First-principles data

compound & space group & system & method & remark & result \\
\hline
RbKO & P42/mmc & - & DFT (r2SCAN) & - & a 4.646 angstrom; unit-cell edge length c 6.599 angstrom; theoretical density 3.278 g/cm^3; mean nearest-neighbor separation 2.849 angstrom \\
FeGa$_2$Te$_4$ & #111 & -2.4% [001] uniaxial strain & HISS & not the ground state & net magnetic moment μ 0.57 μB/atom \\
Ga$_2$PSb & #8 & - & hybrid DFT (HSE06) & - & average volume per atom 24.3 Å^3/atom \\
TaAu & Pmmn & - & HSE03 & - & theoretical energy band gap 0.00 eV \\
Cd6HfO8 & Fm-3m & - & HISS & without LO-TO splitting & highest-frequency Γ mode without LO–TO splitting 635 cm-1 \\
hexagonal digallium trisulfide & - & ε$_{biax}$ = +2% in the (11$\bar{2}$0) plane & DFT (r2SCAN) & - & min. optical phonon freq. at Γ (imag. as negative) 43.48 cm-1 \\
CGe$_3$ & #156 & - & PET-OMAD-S (machine-learned potential) & without LO-TO splitting & highest-frequency Γ mode without LO–TO splitting 725 cm-1 \\
AgGa3As2S2 & P-4m2 & - & hybrid DFT (HSE06) & - & theoretical minimum vertical band gap 1.185 eV \\